At the LDA level, W₃MoC₄ in P6̄m2, No. 187 shows a N(E) within ~0.4 eV of E_F of 0.184 states/eV per atom.

At the r²SCAN+rVV10 level, a (010)-oriented surface of LiO in Pnma, No. 62 (9.8 Å film) shows a conduction band minimum below the vacuum level of 2.86 eV.

At the GGA-PBEsol level, Mg2Mn2Te3Se in Fmm2 (remark: not the ground state) shows a heat of formation of -0.44 eV/atom.

At the r²SCAN level, Bi substituting for Si in Ti2CSi in P63/mmc (1 in 8) shows a N(E) within ~0.4 eV of E_F of 0.390 states/eV per atom.

According to rev-vdW-DF2, the (110) surface of MoIr5 in C2/m (10.4 Å film) (remark: doubtful: it includes the strain energy of another functional's geometry) has a surface formation energy of 3.56 J m-2.

At the GGA-PBEsol level, Mg₄Rh₂PtAu in R3̄m, No. 166 shows a min. optical phonon freq. at Γ (imag. as negative) of 78.48 cm^-1.

According to LDA, a (110)-oriented surface of Ir₂CoPt in P4mm, No. 99 (7.6 Å film) has a workfunction of 5.73 eV.

According to HISS, the (100) surface of RbLi2F3 in I4/mmm (3.9 Å film) has a calculated minimum direct band gap of 8.434 eV.

At the r²SCAN+D3(BJ) level, a Bi atom occupying a S lattice site in Zr₅S₂Se₈ in P1̄, No. 2 (1 in 4) shows a substitution energy of 3.41 eV.

According to GGA-PBEsol, an In atom occupying a Cr lattice site in MgCrF₆ in R3̄, No. 148 (1 in 4) has a substitution energy of 1.73 eV.

According to HSE, a neutral Ba interstitial in Ba2Ga3Si in P-6m2 (24-atom cell) has a N(E) within ~0.4 eV of E_F of 0.373 states/eV per atom.

According to optB88-vdW, a (010)-oriented surface of Ca₂PtAu in P2₁/m, No. 11 (8.8 Å film) (remark: doubtful) has a N(E) within ~0.2 eV of E_F of 0.433 states/eV per atom.

According to HSE12s, a (112̄0)-oriented surface of Cs₂KI₃ in P3̄m1, No. 164 (7.9 Å film) has a conduction band minimum below the vacuum level of 1.57 eV.

According to SG4, a (010)-oriented surface of Ti₆MoCo₅ in Cmmm, No. 65 (18.8 Å film) has a N(E) within ~0.2 eV of E_F of 0.846 states/eV per atom.

At the r²SCAN level, a Ta atom occupying a Sc lattice site in ScNi₂Al₂ in P4/nmm, No. 129 (1 in 8) shows a substitution energy of 1.56 eV.

At the r²SCAN level, a neutral Ga monovacancy (site 3 of 3) in HfFe₆Ga₆ in Immm, No. 71 (26-atom cell, from the pure elements) shows a defect formation energy of 2.63 eV.